First-principles data

monoclinic RbCaMnBr$_{5}$ (space group No. 15) by r2SCAN+U+rVV10 → largest magnetic moment from the spin density integrated over an atomic sphere 4.43 μB
hexagonal CeCrGe$_{3}$ (space group No. 194) by r²SCAN → largest magnetic moment from the spin density integrated over an atomic sphere 2.73 μB, stabilization energy of the best altermagnetic state over the best competing magnetic state -45 meV per magnetic atom
Co4ZnGa5 (space group P4/mmm) by r²SCAN → largest magnetic moment from the spin density integrated over an atomic sphere 0.95 μB
orthorhombic TaVCoPt (space group No. 47) by r²SCAN → largest magnetic moment from the spin density integrated over an atomic sphere 1.21 μB